We ran r²SCAN+rVV10 with HSE06 band edges on Fm-3m KCl(110) on I-42d CuGaSe2(110) and found that its Ev(KCl) - Ev(CuGaSe₂) is -3.35 eV and its Ec(KCl) - Ec(CuGaSe₂) is 1.88 eV.

When a BaZrO₃ (100) (Pm3̄m)/ThOSe (001) (P4/nmm) heterostructure is calculated with r²SCAN+rVV10 with HSE06 band edges, the Ev(BaZrO₃) - Ev(ThOSe) is 0.302 eV and the Ec(BaZrO₃) - Ec(ThOSe) is 3.67 eV.

When an YOF (0001) (R3̄m)/BN (0001) (P6₃/mmc) heterostructure is calculated with r²SCAN+rVV10 with HSE06 band edges, the Ev(YOF) - Ev(BN) is -0.864 eV and the Ec(YOF) - Ec(BN) is 0.278 eV.

We ran r²SCAN+rVV10 with HSE06 band edges on Fm-3m BaTe(100) on P-421m BaTe3(001) and found that its Ev(BaTe) - Ev(BaTe₃) is 0.700 eV and its Ec(BaTe) - Ec(BaTe₃) is 1.36 eV.

We ran r²SCAN+rVV10 with HSE06 band edges on P41212 TeO2(110) on P2/c YTaO4(010) and found that its Ev(TeO₂) - Ev(YTaO₄) is 1.48 eV and its Ec(TeO₂) - Ec(YTaO₄) is -0.0297 eV.

We ran r²SCAN+rVV10 with HSE06 band edges on a CaCrO₄ (110) (I4₁/amd)/Si₃Ge (210) (P4̄m2) [diamond structure (310)] heterostructure and found that its Ev(CaCrO₄) - Ev(Si₃Ge) is -3.13 eV and its Ec(CaCrO₄) - Ec(Si₃Ge) is -0.394 eV.

We ran r²SCAN+rVV10 with HSE06 band edges on a RbLuO₂ (101̄4) (R3̄m)/Cu₂O (110) (Pn3̄m) heterostructure, coincidence cell 2 and found that its Ev(RbLuO₂) - Ev(Cu₂O) is -1.49 eV and its Ec(RbLuO₂) - Ec(Cu₂O) is 1.73 eV.

We ran r²SCAN+rVV10 with HSE06 band edges on an InTaO₄ (110) (P2/c)/Cs₂S₃ (010) (Cmc2₁) heterostructure and found that its Ev(InTaO₄) - Ev(Cs₂S₃) is -3.30 eV and its Ec(InTaO₄) - Ec(Cs₂S₃) is -0.358 eV.

When I-42m Cu2CdSiTe4(103) on Fd-3m Si(100), fit 2 is calculated with r²SCAN+rVV10 with HSE06 band edges, the Ev(Cu₂CdSiTe₄) - Ev(Si) is -0.279 eV and the Ec(Cu₂CdSiTe₄) - Ec(Si) is -0.255 eV.

We ran r²SCAN+rVV10 with HSE06 band edges on a BaS (100) (Fm3̄m)/MgF₂ (100) (P4₂/mnm) heterostructure and found that its Ev(BaS) - Ev(MgF₂) is 4.68 eV and its Ec(BaS) - Ec(MgF₂) is -1.89 eV.

We ran r²SCAN+rVV10 with HSE06 band edges on P-4m2 InGaSb2(001) [zincblende (100)] on Fm-3m LiI(100) and found that its Ev(InGaSb₂) - Ev(LiI) is 2.04 eV and its Ec(InGaSb₂) - Ec(LiI) is -2.81 eV.

We ran r²SCAN+rVV10 with HSE06 band edges on a FeBO₃ (0001) (R3̄c)/Al₂O₃ (0001) (R3̄c) heterostructure and found that its Ev(FeBO₃) - Ev(Al₂O₃) is -1.33 eV and its Ec(FeBO₃) - Ec(Al₂O₃) is -5.79 eV.

When a CdAs₂O₆ (101̄0) (P3̄1m)/Cs₂O (0001) (R3̄m) heterostructure is calculated with r²SCAN+rVV10 with HSE06 band edges, the Ev(CdAs₂O₆) - Ev(Cs₂O) is -4.04 eV and the Ec(CdAs₂O₆) - Ec(Cs₂O) is -2.08 eV.

We ran r²SCAN+rVV10 with HSE06 band edges on a ZnF₂ (110) (P4₂/mnm)/HgCdTe₂ (001) (P4̄m2) [zincblende (100)] heterostructure and found that its Ev(ZnF₂) - Ev(HgCdTe₂) is -5.11 eV and its Ec(ZnF₂) - Ec(HgCdTe₂) is 0.607 eV.

We ran r²SCAN+rVV10 with HSE06 band edges on an InSb (110) (F4̄3m)/KNdTe₂ (101̄4) (R3̄m) heterostructure (remark: 4f levels left out) and found that its Ev(InSb) - Ev(KNdTe₂) is 0.697 eV and its Ec(InSb) - Ec(KNdTe₂) is -0.675 eV.

When Pmc21 ScAlN2(110) [wurtzite (10-10)] on Amm2 KNbO3(010) is calculated with r²SCAN+rVV10 with HSE06 band edges, the Ev(ScAlN₂) - Ev(KNbO₃) is 2.72 eV and the Ec(ScAlN₂) - Ec(KNbO₃) is 3.64 eV.